Simulation summary

At the HSE06 hybrid DFT level, substitutional F at the O site in amorphous InGaZnO$_4$ (O site with Ga–O = 1.83 Å and In–O = 2.11, 2.18, 2.27 Å before defect formation) (remark: a learned potential made the glass; not checked against measurements; one site in one model) shows a reaction energy of filling the O vacancy (negative if favourable) (from ½F2, charge 0 when empty and +1 when filled, Fermi level at the conduction band minimum) of -4.35 eV and a reaction energy of filling the O vacancy (negative if favourable) (from ½F2, charge +2 when empty and +1 when filled, Fermi level at the conduction band minimum) of -4.96 eV.